{"formula": "amorphous In-Ga-O with In:Ga = 1:1", "case": "O atom (bonded to 2 In and 1 Ga at 1.85 to 2.13 Å) (the higher in coupling of 2 such), defect-free, melt-quenched sample 8", "xc": "HSE06 on r2SCAN geometries", "remark": "such values missed their lab check; a learned potential made the glass", "¹⁷O C_Q [MHz]": 5.40}
{"formula": "amorphous Ga-Zn-O with Ga:Zn = 1:5", "case": "O atom (bonded to 1 Ga and 2 Zn; 3.18 Å from the defect) at an O vacancy holding one H (charge -1; as H on metal; the missing O was bonded to 5 Zn; nearest metals Zn at 2.0 Å, Zn at 2.0 Å, Zn at 2.2 Å, Zn at 2.4 Å and Zn at 2.5 Å)", "xc": "HSE06 on r2SCAN geometries", "remark": "such values missed their lab check; a learned potential made the glass; it may ionize in a larger cell; metals trap two of the electrons, and in HSE06 such forms are almost never as stable as charge +1", "¹⁷O C_Q [MHz]": 4.74}
{"formula": "amorphous mixed oxide of indium, gallium and zinc in the atomic proportions 2:3:1", "case": "O atom (bonded to 2 In and 2 Zn; 3.31 Å from the defect) at an O vacancy holding one H (charge -1; as H on metal; the missing O was bonded to 1 In, 1 Ga and 2 Zn; nearest metals Zn at 1.8 Å, Zn at 1.9 Å, Ga at 2.1 Å, In at 2.4 Å and In at 3.4 Å)", "xc": "r²SCAN", "remark": "such values missed their lab check; a learned potential made the glass; metals trap two of the electrons, and in HSE06 such forms are almost never as stable as charge +1", "¹⁷O C_Q [MHz]": -1.66, "asymmetry parameter η of the electric field gradient tensor": 0.66}
{"formula": "amorphous Ga-Zn-O with Ga:Zn = 1:1", "case": "O atom (bonded to 1 Ga and 3 Zn at 1.85 to 2.04 Å), defect-free, melt-quenched sample 6", "xc": "HSE06 on r2SCAN geometries", "remark": "such values missed their lab check; a learned potential made the glass", "¹⁷O C_Q [MHz]": -1.94}
{"formula": "amorphous mixed oxide of indium, gallium and zinc in the atomic proportions 2:1:1", "case": "O atom (bonded to 4 In; 3.34 Å from the defect) at an O vacancy holding one H (charge -1; as H on metal; the missing O was bonded to 1 In, 2 Ga and 1 Zn; nearest metals Ga at 1.6 Å, Ga at 1.6 Å, Zn at 2.1 Å, In at 2.1 Å and In at 3.7 Å)", "xc": "r²SCAN", "remark": "such values missed their lab check; a learned potential made the glass; it may ionize in a larger cell; metals trap two of the electrons, and in HSE06 such forms are almost never as stable as charge +1", "¹⁷O C_Q [MHz]": -2.51, "asymmetry parameter η of the electric field gradient tensor": 0.14}
{"formula": "amorphous Ga-Zn-O with Ga:Zn = 5:1", "case": "O atom (bonded to 3 Ga; 2.41 Å from the defect) at interstitial H (charge -1; as H on metal; nearest metals Zn at 1.6 Å, Ga at 1.7 Å, Ga at 3.0 Å, Ga at 3.1 Å and Ga at 3.6 Å)", "xc": "r²SCAN", "remark": "such values missed their lab check; a learned potential made the glass; usually not the lowest form at this charge", "¹⁷O C_Q [MHz]": 5.51, "asymmetry parameter η of the electric field gradient tensor": 0.25}
{"formula": "amorphous In-Ga-Zn oxide (In:Ga:Zn = 1:4:1)", "case": "O atom (bonded to 3 Ga; 2.83 Å from the defect) at an O vacancy holding one H (charge +1; as H on metal; the missing O was bonded to 1 In, 2 Ga and 1 Zn; nearest metals Ga at 1.8 Å, Zn at 2.1 Å, Ga at 2.3 Å, In at 2.4 Å and Ga at 3.5 Å)", "xc": "r²SCAN", "remark": "such values missed their lab check; a learned potential made the glass", "¹⁷O C_Q [MHz]": 4.97, "asymmetry parameter η of the electric field gradient tensor": 0.40}
{"formula": "amorphous In-Ga-O with In:Ga = 1:2", "case": "O atom (bonded to 1 In and 3 Ga; 2.84 Å from the defect) at an O vacancy holding one H (charge -1; as H on metal; the missing O was bonded to 3 In and 1 Ga; nearest metals Ga at 1.8 Å, In at 2.2 Å, In at 2.4 Å, In at 2.7 Å and Ga at 2.8 Å)", "xc": "r²SCAN", "remark": "such values missed their lab check; a learned potential made the glass; metals trap two of the electrons, and in HSE06 such forms are almost never as stable as charge +1; includes a lasting rearrangement of the glass", "¹⁷O C_Q [MHz]": 4.51, "asymmetry parameter η of the electric field gradient tensor": 0.86}
{"formula": "amorphous Ga-Zn-O with Ga:Zn = 2:1", "case": "O atom (bonded to 2 Ga and 1 Zn; 2.95 Å from the defect) at an O vacancy (charge 0; the missing O was bonded to 3 Ga; nearest metals Ga at 1.6 Å, Ga at 1.7 Å, Zn at 3.4 Å, Zn at 3.4 Å and Ga at 3.5 Å)", "xc": "r²SCAN", "remark": "such values missed their lab check; a learned potential made the glass; includes a lasting rearrangement of the glass", "¹⁷O C_Q [MHz]": 5.46, "asymmetry parameter η of the electric field gradient tensor": 0.85}
{"formula": "amorphous mixed oxide of indium, gallium and zinc in the atomic proportions 1:2:1", "case": "O atom (bonded to 1 In, 1 Ga and 1 Zn; 3.78 Å from the defect) at an O vacancy holding one H (charge +1; as H on metal; the missing O was bonded to 1 In and 2 Ga; nearest metals Ga at 1.7 Å, In at 2.7 Å, Ga at 2.9 Å, Ga at 3.0 Å and Zn at 3.1 Å)", "xc": "LAK on r2SCAN geometries", "remark": "such values missed their lab check; a learned potential made the glass", "¹⁷O C_Q [MHz]": -4.56}
{"formula": "amorphous InGaZnO4 generated with a cooling rate of 3 K/ps", "case": "O atom (bonded to 1 In, 1 Ga and 1 Zn; 3.04 Å from the defect) at an O vacancy holding two H (charge 0; as two H on metals; the missing O was bonded to 2 In and 2 Zn; nearest metals In at 2.0 Å, Zn at 2.0 Å, Zn at 2.2 Å, In at 2.7 Å and Ga at 3.3 Å)", "xc": "HSE06 on r2SCAN geometries", "remark": "such values missed their lab check; a learned potential made the glass", "¹⁷O C_Q [MHz]": 4.95}
{"formula": "amorphous In-Zn oxide (In:Zn = 1:3)", "case": "O atom (bonded to 1 In and 3 Zn at 1.97 to 2.09 Å), defect-free, quenched sample 7", "xc": "HSE06 on r2SCAN geometries", "remark": "such values missed their lab check; a learned potential made the glass", "¹⁷O C_Q [MHz]": 3.68}
{"formula": "amorphous In-Zn-O with In:Zn = 1:5", "case": "O atom (bonded to 1 In and 3 Zn; 2.52 Å from the defect) at interstitial H (charge -1; as a hydroxyl; nearest metals Zn at 2.4 Å, Zn at 2.4 Å, In at 2.6 Å, Zn at 2.7 Å and In at 2.9 Å)", "xc": "LAK on r2SCAN geometries", "remark": "such values missed their lab check; a learned potential made the glass; it may ionize in a larger cell; metals trap two of the electrons, and in HSE06 such forms are almost never as stable as charge +1", "¹⁷O C_Q [MHz]": 3.86}
{"formula": "amorphous Ga-Zn oxide (Ga:Zn = 1:2)", "case": "O atom (bonded to 3 Zn; to 4 Zn without the defect; 3.69 Å from the defect) at an O vacancy (charge 0; the missing O was bonded to 1 Ga and 2 Zn; nearest metals Zn at 1.6 Å, Zn at 1.6 Å, Ga at 1.6 Å, Zn at 3.3 Å and Zn at 3.4 Å)", "xc": "LAK on r2SCAN geometries", "remark": "such values missed their lab check; a learned potential made the glass", "¹⁷O C_Q [MHz]": 2.89}
{"formula": "amorphous mixed oxide of indium, gallium and zinc in the atomic proportions 3:2:1", "case": "O atom (bonded to 1 In and 2 Ga; 3.83 Å from the defect) at interstitial H (charge +1; as a hydroxyl; nearest metals Zn at 2.4 Å, In at 2.6 Å, Zn at 2.8 Å, Ga at 3.2 Å and Ga at 3.4 Å)", "xc": "r²SCAN", "remark": "such values missed their lab check; a learned potential made the glass; the sign means little, as η is near 1", "¹⁷O C_Q [MHz]": 4.19, "asymmetry parameter η of the electric field gradient tensor": 0.94}
{"formula": "amorphous In-Ga-O with In:Ga = 2:1", "case": "O atom (bonded to 4 In; 3.62 Å from the defect) at interstitial H (charge +1; as a hydroxyl; nearest metals Ga at 2.4 Å, In at 2.6 Å, Ga at 2.9 Å, In at 2.9 Å and In at 3.1 Å)", "xc": "r²SCAN", "remark": "such values missed their lab check; a learned potential made the glass", "¹⁷O C_Q [MHz]": -2.49, "asymmetry parameter η of the electric field gradient tensor": 0.57}
{"formula": "amorphous mixed oxide of indium, gallium and zinc in the atomic proportions 1:3:2", "case": "O atom (bonded to 3 Ga; 2.24 Å from the defect) at interstitial H (charge -1; as a hydroxyl; nearest metals Zn at 2.7 Å, Ga at 2.7 Å, Ga at 2.9 Å, In at 2.9 Å and Ga at 3.2 Å)", "xc": "r²SCAN", "remark": "such values missed their lab check; a learned potential made the glass; metals trap two of the electrons, and in HSE06 such forms are almost never as stable as charge +1", "¹⁷O C_Q [MHz]": -4.93, "asymmetry parameter η of the electric field gradient tensor": 0.62}
{"formula": "amorphous Ga2O3", "case": "O atom (bonded to 3 Ga; 2.56 Å from the defect) at an O vacancy holding one H (charge +1; as H on metal; the missing O was bonded to 3 Ga; nearest metals Ga at 1.9 Å, Ga at 2.0 Å, Ga at 2.4 Å, Ga at 2.8 Å and Ga at 3.6 Å)", "xc": "r²SCAN", "remark": "such values missed their lab check; a learned potential made the glass", "¹⁷O C_Q [MHz]": 6.44, "asymmetry parameter η of the electric field gradient tensor": 0.28}
{"formula": "amorphous In-Ga-Zn oxide (In:Ga:Zn = 10:1:1)", "case": "O atom (bonded to 4 In; 3.04 Å from the defect) at an O vacancy (charge 0; the missing O was bonded to 2 In and 1 Ga; nearest metals Ga at 1.5 Å, In at 1.6 Å, In at 2.3 Å, In at 3.2 Å and In at 3.5 Å)", "xc": "LAK on r2SCAN geometries", "remark": "such values missed their lab check; a learned potential made the glass", "¹⁷O C_Q [MHz]": -1.55}
{"formula": "amorphous In-Ga-Zn oxide (In:Ga:Zn = 3:1:1)", "case": "O atom (bonded to 2 In and 2 Ga at 1.86 to 2.20 Å), defect-free, quenched sample 5", "xc": "HSE06 on r2SCAN geometries", "remark": "such values missed their lab check; a learned potential made the glass; the sign means little, as η is near 1", "¹⁷O C_Q [MHz]": -1.85}
{"formula": "amorphous mixed oxide of indium, gallium and zinc in the atomic proportions 1:3:6", "case": "O atom (bonded to 1 In, 1 Ga and 2 Zn; 2.68 Å from the defect) at an O vacancy with one H 2.3 Å away (charge -1; as H on metal; the missing O was bonded to 1 Ga and 3 Zn; the metals nearest to the vacant site are Ga at 1.5 Å, Zn at 1.7 Å, Zn at 1.7 Å, Zn at 2.6 Å and In at 3.4 Å)", "xc": "HSE06 on r2SCAN geometries", "remark": "such values missed their lab check; a learned potential made the glass; metals trap two of the electrons, and in HSE06 such forms are almost never as stable as charge +1; the sign means little, as η is near 1", "¹⁷O C_Q [MHz]": -3.03}
{"formula": "amorphous In-Ga-Zn oxide (In:Ga:Zn = 5:1:6)", "case": "O atom (bonded to 1 In and 3 Zn; 3.04 Å from the defect) at interstitial H (charge +1; as a hydroxyl; nearest metals Zn at 2.5 Å, Zn at 2.5 Å, Zn at 2.5 Å, Zn at 2.6 Å and Zn at 2.8 Å)", "xc": "r²SCAN", "remark": "such values missed their lab check; a learned potential made the glass; includes a lasting rearrangement of the glass", "¹⁷O C_Q [MHz]": -1.25, "asymmetry parameter η of the electric field gradient tensor": 0.31}
{"formula": "amorphous mixed oxide of indium, gallium and zinc in the atomic proportions 2:1:3", "case": "O atom (bonded to 2 In, 1 Ga and 1 Zn; to 1 In, 1 Ga and 1 Zn without the defect; 2.87 Å from the defect) at an O vacancy (charge +2; the missing O was bonded to 3 In and 1 Zn; nearest metals In at 2.3 Å, In at 2.3 Å, In at 2.4 Å, Zn at 2.8 Å and Zn at 3.3 Å)", "xc": "r²SCAN", "remark": "such values missed their lab check; a learned potential made the glass", "¹⁷O C_Q [MHz]": -3.47, "asymmetry parameter η of the electric field gradient tensor": 0.89}
{"formula": "amorphous In-Ga oxide (In:Ga = 1:5)", "case": "O atom (of a hydroxyl; neighbours Ga at 1.91 Å (which has 5 O), Ga at 1.96 Å (5 O); H at 0.986 Å; 0.99 Å from the defect) at interstitial H (charge -1; as a hydroxyl; nearest metals Ga at 2.4 Å, Ga at 2.5 Å, Ga at 2.5 Å, Ga at 2.7 Å and Ga at 2.8 Å)", "xc": "HSE06 on r2SCAN geometries", "remark": "such values missed their lab check; a learned potential made the glass; metals trap two of the electrons, and in HSE06 such forms are almost never as stable as charge +1", "¹⁷O C_Q [MHz]": 6.82, "asymmetry parameter η of the electric field gradient tensor": 0.52}